Task: estimate the RPBE//rev-vdW-DF2 result for the elementary reaction chain-C6* → CCCC* + C2* on CoSi(100) (Co/Si termination) (chain-C6: a chain of bare carbon atoms) (remark: the barrier may be far too high, as the path may not begin at the reactant's lowest pose).
Answer: activation barrier relative to the adsorbed reactant 1.48 eV

Task: estimate the ωB97M-V//ωB97X-D3(BJ) result for SbO2F⁺ → SbOF⁺ + O (gas phase) (remark: not checked against measurements; unsure, as CCSD(T) disagrees).
Answer: dissociation energy at 0 K 0.72 eV

Task: estimate the r²SCAN on HSE06 geometries result for the Sc_{Si} defect in alpha-quartz SiO2 (P3_221, #154) (charge 0, spin 1/2, about C1 symmetry, nucleus: O with 1 Si at 1.67 Å and 1 Sc at 2.11 Å, with the most spin) (remark: HSE06, which gave the structure, may spread the hole too far).
Answer: e²qQ/h for ¹⁷O -10.9 MHz and ∫(ρ↑ − ρ↓) dV over the atom's Voronoi cell 0.679 electrons

Task: estimate the HSE06 on r²SCAN geometries result for an O atom (neighbours In at 2.14 Å (which has 5 O), Zn at 2.16 Å (4 O), In at 2.23 Å (5 O), In at 2.28 Å (5 O); 2.33 Å from the defect) at interstitial H (charge 0; as H on metal; nearest metals Zn at 1.7 Å, In at 2.6 Å, In at 2.8 Å, In at 3.0 Å and Ga at 3.2 Å) in amorphous InGaZnO4 of low density (4.75 g/cm³) (remark: a learned potential made the glass; the structure isn't a minimum in HSE06; this form is never the stable one in HSE06).
Answer: ¹⁷O isotropic hyperfine coupling constant -26.1 MHz, ¹⁷O hyperfine tensor eigenvalue closest to zero -11.6 MHz, principal value of A(¹⁷O) with the second-largest magnitude -11.9 MHz and ¹⁷O hyperfine coupling A_zz (largest-magnitude principal value) -54.8 MHz

Task: estimate the LAK on r²SCAN geometries result for an H atom (neighbours Zn at 1.65 Å (which has 3 O), In at 1.92 Å (5 O); nearest O at 2.50 and 2.55 Å) at an O vacancy holding one H (charge -1; as H on metal; the missing O was bonded to 1 In, 2 Ga and 1 Zn; nearest metals Ga at 1.7 Å, Ga at 1.7 Å, Zn at 1.9 Å, In at 2.6 Å and Ga at 3.2 Å) in amorphous multicomponent oxide with In, Ga and Zn cations in a mole ratio of 1:3:6 (remark: such values missed their lab check, which had only other elements; a learned potential made the glass; metals trap two of the electrons, and in HSE06 such forms are almost never as stable as charge +1).
Answer: ²H NMR quadrupolar coupling parameter C_Q 0.080 MHz and η_Q 0.09

Q: What does HSE06 hybrid DFT give for the Fe_{Al} defect in ScAl7N8 (Cm, #8) (ordered alloy, Wyckoff position 2a, coordinated by 4 N at an average distance of 1.91 Å) (remark: a charge may not be stable; this method missed its lab check)?
A: The highest thermodynamically stable charge state is 2 e and the lowest thermodynamically stable charge state is -2 e.

Q: What does ωB97M-V/C-PCM//B3LYP-D4 with no outer waters give for the reaction [Hg(H2O)6]²⁺ + C3H3N2⁻ ⇌ [Hg(C3H4N2)(OH)(H2O)]⁺ + 4 H2O in aqueous solution (ligand, in any protonation state: imidazole) (remark: the same calculation in ωB97M-V/SMD missed its lab check)?
A: The log₁₀ K_bind (25 °C) is 32.2.

Q: What does r2SCAN meta-GGA give for a Ga atom (bonded to 4 O; 3.94 Å from the defect) at an O vacancy holding one H (charge +1; as H on metal; the missing O was bonded to 3 Ga; nearest metals Ga at 1.8 Å, Ga at 2.0 Å, Ga at 2.3 Å, Ga at 3.3 Å and Zn at 3.4 Å) in a-GaZnO (Ga:Zn = 2:1) (remark: not checked against measurements; a learned potential made the glass; without the cell's charged background, about 0.2 eV higher per unit of positive charge; with the core hole its sign may differ)?
A: The Ga 1s BE shift (initial state only) vs. mean Ga BE of the defect-free film is -0.09 eV and the initial-state Ga 1s core-level binding energy shift relative to the same atom in the defect-free structure is -0.02 eV.

Task: estimate the r²SCAN+rVV10 result for perovskite CaTiO3 with 3 Y for Ca and 3 Al for Ti in 8 formula units (one quasi-random cell, stress-free, space group P1, pseudocubic axes a ≤ b ≤ c) (remark: this method missed its lab check; the perovskite cell's tilts and polarity may come from its cation order; the cell is polar, so this may be a frozen ferroelectric's response).
Answer: soft-mode frequency along the a axis 121 cm^-1, soft-mode wavenumber along b 130 cm^-1, soft phonon frequency for polarization along c 159 cm^-1, Δε_soft/ε_ion along a 0.23, ratio of the soft-mode dielectric strength to the ionic permittivity along b 0.16 and fractional soft-mode contribution to ε_ion along c 0.13

Q: What does HSE06-D3(BJ)//r²SCAN+rVV10 with a CCSD(T) cluster correction give for the etch step (*Si)GeF3 + F(g) → *Si• + GeF4(g) (F• breaking the last Ge-Si back bond, from the Ge side) on Si(111) with one H on each top Si atom (simulation cell with a 1.15 nm² cross-section parallel to the surface) (remark: not checked against measurements)?
A: The energy of reaction between the separated reactants and the separated products is -2.15 eV.

Q: What does DD-r²SCAN give for the C_{i} defect in monoclinic HfO2 (total magnetization (μB): 1 for q = +3, 0 for q = +2, metastable minimum for q = +2) (remark: one charge is never the lowest (negative U); such values missed their lab check)?
A: The structural relaxation energy of the q = +3 state from the atomic positions of the q = +2 state is 1.97 eV, the Huang–Rhys factor on the q = +3 potential energy surface, starting from the q = +2 structure is 51, the 1D effective phonon energy ħΩ, charge +3, +3/+2 CCD is 36 meV, the structural relaxation energy of the q = +2 state from the atomic positions of the q = +3 state is 1.94 eV, the Huang–Rhys factor on the q = +2 potential energy surface, starting from the q = +3 structure is 46 and the 1D effective phonon energy ħΩ, charge +2, +3/+2 CCD is 39 meV.

Task: estimate the CCSD(T)//PBE0-D3(BJ) result for the gas-phase reaction ZrCl3(dmp) → ZrCl3 + dmp (dmp: 3-dimethylaminopropyl) (remark: not checked against measurements).
Answer: bond dissociation enthalpy at 298 K 375.9 kJ/mol

Q: What does PBE0-D3(BJ)/SMD//B3LYP-D4 give for the aqueous cleavage of the Si-C bond of Si(OH)3-CH2NH2 (a cluster model of a low-k film, as made or after a plasma) by F⁻ (plus 3 explicit H2O, etchant conc. 1 M, proceeding associatively) (remark: this method missed its lab check)?
A: The G(reactant complex) − G(separated reactants) at 25 °C is 6.6 kJ/mol, the ΔG_TS1 relative to the sum of the isolated reactants (Si–F bond making, T = 25 °C) is 68.6 kJ/mol, the G(adduct intermediate) − G(separated reactants) at 25 °C is 51.7 kJ/mol, the Gibbs energy of the Si–C cleavage/H-transfer transition state (TS2) at 25 °C measured from the reactants at infinite separation is 112.1 kJ/mol and the Gibbs free energy of the product complex relative to the separated reactants at 25 °C is -83.9 kJ/mol.

Q: What does optB88-vdW//r²SCAN+rVV10 give for the reaction InCp → C5H4In* + H* (by C-H scission, on the surface's metal atoms; InCp = (cyclopentadienyl)indium) on clean TiN(100) (cell footprint 1.16 nm²) (remark: not checked against measurements; its electronic state is in doubt)?
A: The ΔE_rxn (separated reactants → adsorbed products) is 0.13 eV.

Task: estimate the LAK on r²SCAN+rVV10 geometries result for Re-substituted 2H-MoSe2 (P63/mmc, 3.12% of Mo replaced, N_Re = 5.0×10²⁰ cm⁻³) (non-SOC calculation, bulk layered phase, ordered array of charge-neutral dopants, undoped lattice constants from r2SCAN+rVV10) (remark: not checked against measurements).
Answer: ΔE_V on doping (host-core aligned) -0.028 eV, unfolded spectral weight of the valence band maximum 99 %, Re share of the VB edge 1.6 % and VB edge exchange splitting (minority spin minus majority spin) 0.034 eV

Task: estimate the rev-vdW-DF2//r²SCAN+rVV10 result for the reaction Al(CH3)* + F* + Al(CH3)3(g) → Al(CH3)2* + AlF(CH3)2(g) at a top Al atom (originally bonded to 3 F and 3 O) on fluorinated α-Al2O3(0001), with 10.2 F per nm² (in a rebuilt form of the surface, 1.37 nm² cell) (remark: not checked against measurements; a state may be metastable; the starting site has a lower form; the surface has many rebuilt forms, and lower ones may exist).
Answer: ΔE_rxn for the ligand-uptake step 0.95 eV

Task: estimate the TASK result for a Si3≡Si• dangling bond near the HfSiO4/Si(001) interface (0.7 Å beneath the top (001) surface of Si in contact with HfSiO4, interface 1) (remark: one site in one model; shallow levels aren't counted).
Answer: most stable defect charge state with the Fermi energy at the top of the silicon valence band 0.00 e and stable charge state at the Si CBM -1 e

Q: What does optB88-vdW//rev-vdW-DF2 give for CCHCHO adsorbed on Cu(111) (remark: the same calculation in rev-vdW-DF2 missed its lab check)?
A: The formation energy (gas-phase references: CH4, H2O, H2) is 4.98 eV.

Q: What does r²SCAN+rVV10 give for P in place of N at the 180° domain wall on (11-20) in wurtzite AlN (the armchair inversion boundary, charge 0, one defect per 107 Å² of wall, wall moving held flat) (remark: not checked against measurements)?
A: The E_b (wall step through the defect, easier direction) is 1.835 eV, the activation energy for the domain wall to step through the defect (harder direction) is 1.835 eV, the overall barrier to wall passage through the defect, lower-barrier direction is 2.237 eV, the largest overall uphill energy for the domain wall to get past the defect, harder of the two directions is 2.237 eV and the pristine-wall migration barrier for the same area of wall is 2.042 eV.

Q: What does r2SCAN meta-GGA give for MoSi2 (I4/mmm, #139) (C11b crystal, equal tensile stress in all directions) (remark: not checked against measurements)?
A: The ideal hydrostatic tensile strength (first maximum of the true stress) is 32.7 GPa, the mean linear engineering strain corresponding to the ideal strength is 12 % and the ratio of theoretical strength to triaxial modulus 3B is 0.050.

Q: What does PBE0-D3(BJ) give for the gas-phase reaction AlCl2(NHtBu) → AlCl2 + NHtBu (remark: not checked against measurements)?
A: The bond dissociation enthalpy at 298 K is 397.4 kJ/mol and the reaction entropy at a temperature of 298 K and a pressure of 1 bar is 190 J/(mol K).

Q: What does rev-vdW-DF2 give for an antiparallel PtS2 homobilayer switching from AbC AcB to AbC BaC stacking by interlayer sliding (+4% equibiaxial strain, bottom-up stacking notation, uppercase anions) (remark: the same calculation in r2SCAN+rVV10 missed its lab check; sensitive to the choice of valence shells)?
A: The shear domain wall width (Frenkel-Kontorova model) is 3.01 nm.

Task: estimate the HISS result for the Ag_{Ga} defect in β-Ga2O3 (C2/m, #12) (on Ga bonded to 6 O at 2.00 Å on average, magnetization 0 μB per cell at charge +2 and 1 μB per cell at charge +1) (remark: this method missed its lab check).
Answer: ε(2+/+) − E_v 0.65 eV and E_c − ε(2+/+) 4.74 eV

Task: estimate the transition-state theory on ωB97M-V//r²SCAN+rVV10 result for dicarbonyl(methylcyclopentadienyl)(nitrosyl)molybdenum adsorbed on amorphous TiO2 with 4.1 OH per nm² (1.46 nm² cell, gas at 10 Pa) (remark: not checked against measurements; one patch of a glass that a learned potential made).
Answer: base-10 logarithm of the equilibrium fractional coverage of the intact adsorbate at 250 °C, without reactions -4.1

Q: What does PBE0-D3(BJ)//ωB97X-D3(BJ) give for the gas-phase dissociative electron attachment e⁻ + Fe(CO)3(CNMe) → Fe(CO)2(CNMe)⁻ + CO (CNMe: methyl isocyanide) (remark: not checked against measurements; the double hybrid and the other functionals disagree; a ground state's spin is unsure)?
A: The thermodynamic threshold energy at 0 K is 0.24 eV.

Task: estimate the PBEsol on r²SCAN geometries result for the (112) antiphase boundary in GaP (F-43m, #216) (rigidly shifted along the boundary plane from the ideal structure, averaged over two inequivalent boundaries) (remark: not checked against measurements; the two boundaries charge each other, so it depends on their spacing).
Answer: planar fault energy 758 mJ/m²

Q: What does rev-vdW-DF2//r²SCAN+rVV10 give for the reaction HfCl4 → HfCl3* + Cl* at a full inhibitor layer of pyridine (bound by pyridine → C5H4N* + ½ H2; 4.6 per nm²), less one molecule per cell, on Mo(110) (clean surface) (cell footprint 1.54 nm²) (remark: not checked against measurements; an unconfirmed saddle; the inhibitors move aside, over an unknown barrier)?
A: The transition-state energy relative to the separated reactants is -0.62 eV, the reaction barrier from the adsorbed state is 0.58 eV and the inhibitor-induced shift in transition-state energy (inhibited minus uninhibited surface, each at its best site) is 2.22 eV.

Task: estimate the r²SCAN + one-dimensional multiphonon theory with HSE06 coupling result for interstitial Co in 4H-SiC (P63mc) (net spin 2 μB at charge +1 and 1 μB at charge 0, in a metastable form at charge 0) (remark: one charge is never the lowest (negative U); one vibration describes it poorly; such values missed their lab check badly, and real capture can be far faster).
Answer: direct multiphonon-emission cross section for valence-band hole capture at 300 K, q = 0 1e-19 cm²

Task: estimate the RPBE//rev-vdW-DF2 result for RuCl2 adspecies on the Al termination of RuAl(100) (remark: the same calculation in rev-vdW-DF2 missed its lab check).
Answer: formation energy (reference species: Ru(s), HCl(g), H2(g)) -1.57 eV

Q: What does ωB97M-V//ωB97X-D3(BJ) give for gaseous GeH2(iBu) (name: dihydrido(isobutyl)germanium) (remark: not checked against measurements)?
A: The first vertical ionization energy is 7.80 eV, the adiabatic ionization energy (AIE) is 6.83 eV, the vertical electron affinity is 0.81 eV, the EA_adiab is 1.52 eV and the vertical detachment energy of the anion is 2.03 eV.

Task: estimate the r2SCAN meta-GGA result for a Zn atom (bonded to 4 O; 3.55 Å from the defect) at an O vacancy (charge +2; the missing O was bonded to 2 In and 1 Zn; nearest metals Zn at 2.1 Å, In at 2.2 Å, In at 2.3 Å, In at 3.3 Å and Zn at 3.5 Å) in amorphous multicomponent oxide with In, Ga and Zn cations in a mole ratio of 2:1:3 (remark: such values missed their lab check; a learned potential made the glass).
Answer: ⁶⁷Zn quadrupole coupling constant (C_Q) 23.5 MHz and η_Q 0.60

Task: estimate the r²SCAN + Landauer transport result for Cu substituting for Al at the (211) twin boundary in θ-CuAl2 (2.71 solute atoms per nm²) (remark: this method missed its lab check on pure metals' clean boundaries; may include another fault beside the boundary; may not be converged).
Answer: change in specific resistance relative to the clean grain boundary 0.178 fΩ m², RA 1.09 fΩ m², electron reflection coefficient R (mean) 51.0 % and Landauer conductance per unit cross-sectional area 0.4667 ×10¹⁵ S/m²